First-principles data

Ti₅Te₈ (#12), neutral Te vacancy (site 1 of 3), supercell size: 26 atoms by optB88-vdW => electronic DOS in a window of about ±0.4 eV centered on the Fermi energy 0.947 states/eV per atom
(101̄1) AgPt₂Mg₆ surface (#164), thickness t = 7.2 Å by PBEsol => work function 3.51 eV
CaRuO4 (I41), neutral O interstitial, 24-atom cell by PBEsol+DMFT => largest persistent d-electron local moment in the paramagnet 1.404 μ_B, highest instantaneous on-site magnetic moment of the d electrons 2.035 μ_B
(001) NiCo₄ surface (#71), thickness t = 12.2 Å by HSE06 => net spin moment 1.70 μB/atom
InZr₃Hf₃ (#176), Sc on the Zr site, 1 of 12 replaced by r2SCAN => cell parameter a 8.428 angstrom, c 5.144 angstrom, avg. dopant–NN distance (12 neighbors) 3.193 angstrom, lattice volume change on a per-atom basis 0.127 %
MnCoGe (P-62m), (10-10) surface, 15.8 Å film by PBEsol => electronic DOS in a window of about ±0.2 eV centered on the Fermi energy 0.633 states/eV per atom, spin polarization P close to the Fermi level -27.99 %, highest spin moment of any atom 3.415 μ_B
SnAuZr₄C₂ (#187), neutral Zr vacancy (site 2 of 2), supercell size: 32 atoms by r2SCAN => mean outward NN displacement Δr around the defect 0.113 angstrom, greatest distance moved by any host atom 0.180 angstrom
SrPbH6 (R-3) by SevenNet-l3i5 (machine-learned potential) (remark: doubtful) => mean atomic volume 11.3 Å^3/atom
ordered In₀.₅Ga₀.₅As₀.₅Sb₀.₅ (#25) by PBE0 => calculated largest energy gap near the Fermi level 0.755 eV, calculated gap between the highest occupied and lowest unoccupied levels 0.755 eV
Al₃Cu₂NiScY₂ (#38), Cd on the Cu site, 1 of 8 replaced by PBEsol => ΔE_sub 0.34 eV
MgPt3O6 (Cmmm), Ca substituting for Mg, 1 in 6 by DD-PBE0 => calculated largest energy gap near the Fermi level 0.858 eV, calculated gap between the highest occupied and lowest unoccupied levels 0.858 eV
ordered Sc₀.₄Ga₀.₂Al₀.₄N (#166), In on the Ga site, 1 of 4 replaced by PBEsol => ΔE_sub 1.46 eV
Ba3Al2Ge2 (Immm) by r2SCAN => electronic DOS in a window of about ±0.2 eV centered on the Fermi energy 0.369 states/eV per atom
In₂VZr₃C₂ (#156) by HSE06 => electronic DOS in a window of about ±0.2 eV centered on the Fermi energy 0.261 states/eV per atom
AlB₂PAs₂ (#44) by HLE17 => calculated band-gap energy 1.74 eV
kusachiite (bismuth cuprate), Se on the O site, 1 of 16 replaced by r2SCAN (remark: not the ground state) => ΔE_sub 2.99 eV
Co₂RhHf₃ (#123) by PBEsol (remark: doubtful) => highest spin moment of any atom 0.483 μ_B
CuAuS₄ (#13) by LC-ωPBE => median photon energy of the optical transitions 8.547 eV
(001) GaYF₆ surface (#225), thickness t = 8.1 Å by r2SCAN => γ_surf 0.69 J/m²
(112̄0) MnAgSe₂ surface (#160), thickness t = 7.3 Å by HSE06 (remark: not the ground state) => net spin moment 1.00 μB/atom
WTiB₂ (#38), neutral Ti-on-W antisite defect, supercell size: 28 atoms by mBEEF => electronic DOS in a window of about ±0.4 eV centered on the Fermi energy 0.228 states/eV per atom
In₅RbS₈ (#12), As on the S site (site 4 of 4), 1 of 16 replaced by HSE06 => calculated gap between the highest occupied and lowest unoccupied levels 1.024 eV, net μ_spin per cell 1 μ_B, highest spin moment of any atom 0.391 μ_B
(101) Nb₃Si₂ surface (#127), thickness t = 10.8 Å by HSE06 (remark: doubtful: it includes the strain energy of another functional's geometry) => γ_surf 2.69 J/m²
Sn₂Ge₅ (#2), P on the Ge site (site 2 of 5), 1 of 20 replaced by LDA (remark: doubtful) => ΔE_sub 0.42 eV
W₂As₃ (#12) by vdW-DF3-opt2 => electronic DOS in a window of about ±0.4 eV centered on the Fermi energy 0.383 states/eV per atom
ScZr2Bi (Cmcm), (110) surface, 8.3 Å film by HSE06 => electronic DOS in a window of about ±0.2 eV centered on the Fermi energy 0.843 states/eV per atom
V₂In₂O₇ (#12) by PET-OMat-S (machine-learned potential) => lowest ω_opt(Γ) (< 0 if imaginary) 106.5 cm⁻¹
Mg₃Si₂ (#127) by HSE06 => electronic DOS in a window of about ±0.4 eV centered on the Fermi energy 0.215 states/eV per atom
Sn₃S₂Se₄, neutral Sn-on-Se antisite defect (site 2 of 2) in a sheet, 27-atom cell, μi = μi(pure element) by LDA (remark: doubtful: it includes the strain energy of another functional's geometry) => energy of formation 1.14 eV
Cu₄Ag₃ (#69) by r2SCAN => calculated band-gap energy 0.00 eV
RuLi₂Na₂O₄ (#12), Pb on the Li site, 1 of 6 replaced by r2SCAN+rVV10 (remark: not the ground state) => net μ_spin per cell 5 μ_B, highest spin moment of any atom 1.245 μ_B
In₅Ag₈Ni (#6) by HSE06 => electronic DOS in a window of about ±0.4 eV centered on the Fermi energy 0.275 states/eV per atom